DFT results

| formula | symmetry | system | functional | remark | result |
|---|---|---|---|---|---|
| hydroxylated monoclinic HfO₂ (1̄11) facet with 2.3 terminal OH and 2.3 μ-OH groups per nm² | - | N atom (bonded to 3 C, and to Hf of the surface) of intact adsorbed NMe3, adsorption density 0.76 nm⁻² | r²SCAN ΔSCF on r²SCAN+rVV10 geometries | not checked against measurements | core-level N 1s binding-energy shift (relative to N bonded to 3 C in gaseous NMe3) 0.07 eV; initial-state part of the N 1s shift (relative to N bonded to 3 C in gaseous NMe3) 1.59 eV; final-state (screening) part of the N 1s shift (relative to N bonded to 3 C in gaseous NMe3) -1.52 eV |
| amorphous Ga-Zn-O with Ga:Zn = 5:1 | - | Ga atom (bonded to 4 O; 3.83 Å from the defect) at an O vacancy (charge 0; the missing O was bonded to 3 Ga; nearest metals Ga at 1.6 Å, Ga at 1.6 Å, Ga at 2.3 Å, Ga at 3.3 Å and Ga at 3.7 Å) | LAK on r²SCAN geometries | such values missed their lab check; a learned potential made the glass | quadrupole coupling C_Q of ⁷¹Ga -15.4 MHz |
| 3C-SiC | F-43m | Zn on C's site, charge +1, 3 unpaired electrons, no free-carrier scattering, 1e20 defects/cm³ | HSE06 (partly with r²SCAN force constants) + T-matrix and Boltzmann transport | the same calculation in r2SCAN missed its lab check on dopants that give free carriers; the defect's scattering is probably a little low; leaves out scattering by the defect's spin or reorientation; may not be converged in the phonon mesh; from a small supercell, whose images affect the defect strongly | lattice thermal conductivity at 300 K (with only the defect's force-constant change) 268 W/(m K) |
| clean (101̄0) surface of AlN | - | N atom (in C2H6N; bonded to 2 C, and to Al of the surface) of the adsorbed product of the step Hf(NMe2)4 → Hf(NMe2)3* + NMe2*, adsorption density 1.08 nm⁻² | HSE06 ΔSCF on r²SCAN+rVV10 geometries | its lab check passed, but had no case like this; the product may have lower forms | core-level N 1s binding energy (from the vacuum level of the adsorbate-free surface, calibrated to one measured line) 402.72 eV; core-level N 1s binding-energy shift (relative to the substrate's own line) 1.60 eV |
| bcc Mo(100) under a thin melt-quenched Ru layer | - | overlayer of 30 atoms/nm², configurational average (n = 2), 159 Å² surface supercell | r2SCAN meta-GGA | a learned potential made the layer; the bare face reconstructs in this cell | mean Mo-Ru bond length between added atoms and the substrate 2.77 Å |
| lone chromium (Cr) atom on free-standing monolayer h-BN with an isolated B vacancy, lattice stretched 2% in both in-plane directions | - | - | HSE06+rVV10 on r²SCAN+rVV10 geometries | not checked against measurements | barrier to pass through the sheet from where it lands 1.12 eV |
| pristine Si(001)(2×1) | - | band of the bend of SiH bonded to two Cl and Si (the higher in wavenumber of 2 such; one mode per cell) at the reacting site after the step SiH2Cl2(g) → SiHCl2* + H* (at the two atoms of one dimer (bare Si and bare Si)), 2.4 nm² per periodic cell | DFT (PBEsol) | not checked against measurements; the product may have lower forms; rough, from few k-points | infrared intensity (per cell, summed over both in-plane directions) 53 km/mol |
| sinoite (Si₂N₂O) | - | V_{O}–N_{O} pair, charge +2, spin 1/2, about Cs symmetry, nucleus: Si with 1 O at 1.62 Å and 3 N at 1.71 to 1.73 Å, 3.88 Å from the atom with the most spin, mean of 2 alike | r²SCAN on HSE06 geometries | - | net spin on the atom (in its Voronoi cell) 0.000 electrons |
| zinc-blende-type Zn₀.₆₇Mg₀.₃₃O alloyed with Sn, with cation-site fractions of 2.08% Sn and 2.08% compensating vacancies | - | zero external stress, random alloy modelled by one Zn₃₀Mg₁₆SnO₄₈ SQS | r²SCAN+rVV10 | not checked against measurements | energy relative to the wurtzite phase 40.7 meV per formula unit |
| gas-phase reaction SnH3Cl → SnH3 + Cl | - | - | ωB97M-V//PBE0-D3(BJ) | - | bond dissociation enthalpy at 298 K 388.5 kJ/mol; Gibbs energy of reaction at 298 K and 1 bar 350 kJ/mol; Gibbs energy of reaction at 500 K and 1 bar 324 kJ/mol; Gibbs energy of reaction at 700 K and 1 bar 298 kJ/mol |
| Hf₀.₅Zr₀.₅O₂ in the polar orthorhombic phase (space group Pca2_1, No. 29) with uncompensated V_O on 3.12% of O sites | - | zero external stress, random alloy modelled by one Hf₁₆Zr₁₆O₆₂ SQS | HSE06 hybrid DFT | not checked against measurements | Hill bulk modulus 209 GPa; Hill shear modulus 112 GPa |
| lone Sb atom on a substrate-free pristine 1T-SnS₂ single layer | - | - | RPBE on r²SCAN+rVV10 geometries | not checked against measurements | barrier to pass through the sheet from where it lands 2.45 eV; barrier to pass through the sheet from its deepest site 2.50 eV |